| Crystal | Theory | Result |
|---|---|---|
| TiC electrode on a bilayer dielectric of 1.8-nm-thick HfO<sub>2</sub> and 0.7-nm-thick SiO<sub>2</sub> with 3 nitrogen atom(s) in the oxygen plane and 4 aluminum atom(s) in the contact plane | Our DFT code (PBE) | transistor threshold voltage V<sub>TH</sub> -0.0418 V; log₁₀ J<sub>g</sub> -2.43 A/cm²; WF_eff 4.16 eV; interface separation work (W<sub>sep</sub>) 5.86 J/m² |
| MoC on the HfO<sub>2</sub>/SiO<sub>2</sub> bilayer dielectric (2.5 nm/0.7 nm) with 1 niobium atom(s) at the contact plane and 2 scandium atom(s) at the cap plane | VASP (PBE) | transistor threshold voltage V<sub>TH</sub> 0.159 V; log₁₀ J<sub>g</sub> -6.37 A/cm²; channel sheet charge density 7.41 10¹²/cm²; WF_eff 4.37 eV |